First-principles data

When Ru incorporated on the Al sublattice in wurtzite AlN [No. 186] (charge -2, spin 3/2, about C3v symmetry, nucleus: Ru with 4 N at 2.16 to 2.21 Å, part of the defect and with the most spin) is calculated with PBEsol on HSE06 geometries (remark: not checked against measurements), the ¹⁰¹Ru quadrupole coupling constant CQ is 30.4 MHz.